Calculated properties

N2H4* → NH2NH* + H* on Rh(211) at an hfac precoverage of 1.7 nm⁻² (1.78 nm² cell, hfac: hexafluoroacetylacetonate) was studied in harmonic transition-state theory on optB88-vdW//rev-vdW-DF2 (remark: the same calculation in rev-vdW-DF2 missed its lab check on clean surfaces' barriers; the layer rearranges into a higher form than its reference, and a lower one may exist; the layer has a lower arrangement that the search missed; the barrier may be too high, as the path starts above the reactants' lowest state; the search may have missed a lower arrangement of the layer), where its log₁₀ of the forward rate constant k_f (s⁻¹) at 200 °C equals 0.8, its log₁₀ of the forward rate constant k_f (s⁻¹) at 300 °C equals 3.0, its log₁₀ of the forward rate constant k_f (s⁻¹) at 400 °C equals 4.6 and its log10 of the site-normalized backward rate constant in s⁻¹ at unit coverages, 300 °C equals 3.2.